First-principles data

Within DFT-LDA, CoFe (P2/c) is found to have a formation energy of 0.07 eV/atom.

InPb2BiO6 (Fm-3m) was studied in DFT (PBE), where its formation energy equals -1.02 eV/atom.

Within SevenNet-0 (machine-learned potential), TiAg3 (Pm-3m) is found to have a formation energy of 0.08 eV/atom.

Within DFT-LDA, TiVMoN3 (P3m1) (remark: doubtful: it includes the strain energy of another functional's geometry) is found to have a formation energy of -1.37 eV/atom.

Within DFT (PBEsol), a sheet of Nb3S4Se2 is found to have a formation energy of -1.03 eV/atom.

Within rev-vdW-DF2, PbSiCSn (R3m) is found to have a formation energy of 0.35 eV/atom.

Within DFT (r2SCAN), cubic perovskite CaHfO3 (remark: doubtful: it includes the strain energy of another functional's geometry) is found to have a formation energy of -3.59 eV/atom. As measured, CaHfO3 (Pnma) has a formation enthalpy of -425.1 kcal/mol (298 K).

TiTaNb2Ru8 (R3m) was studied in DFT (r2SCAN), where its formation energy equals -0.08 eV/atom.

AuCu3Sn4 (P2/m) was studied in PW91, where its formation energy equals 0.01 eV/atom.

Within r²SCAN+rVV10, GeBi4Te7 (P-3m1) is found to have a formation energy of -0.22 eV/atom. Measurements on it find a formation enthalpy of -231.7 kJ/mol (298 K, EMF).

GeSi6C7 (R3m) was studied in DFT (PBE), where its formation energy equals -0.17 eV/atom.

MgTl2C2 (P-3m1) was studied in DFT (r2SCAN) (remark: doubtful: it includes the strain energy of another functional's geometry), where its formation energy equals 1.23 eV/atom.

Within DFT (r2SCAN), Si2CGe (P3m1) (remark: doubtful: it includes the strain energy of another functional's geometry) is found to have a formation energy of 0.33 eV/atom.

Within DFT (PBEsol), Al4HfZrC5 (R3m) is found to have a formation energy of -0.43 eV/atom.

In4Al2P3As3 (Pmm2) was studied in PBE+D3, where its formation energy equals -0.35 eV/atom.

SnZnSe2 (P-6m2) was studied in rev-vdW-DF2, where its formation energy equals -0.35 eV/atom.